We ran r²SCAN on HSE06 geometries on a fluorine–magnesium defect pair (F_i–Mg_Si) in alpha-quartz silica in P3_221 (charge -2, spin 1/2, about C1 symmetry, nucleus: O with 2 Si at 1.59 to 1.69 Å, 2.34 Å from the atom with the most spin) (remark: in a test radical the isotropic part was over 25% off the all-electron value) and found that its ¹⁷O Fermi contact term is -14.2 MHz and its ¹⁷O dipolar hyperfine coupling T (A∥ = a_iso + 2T) is -12.0 MHz.